Simulation summary

orthorhombic LaInO$_3$, La antisite on the In site by r2SCAN with HSE06 band edges → number of unpaired spins in charge state +1 1, number of unpaired spins in charge state 0 0.00
Se3 Sn2 Te1(20$\bar{1}$) surface (Pm), Se-terminated, with Sn and Te beneath, from the bulk band edges by r2SCAN+rVV10 → conduction band minimum below the vacuum level 5.27 eV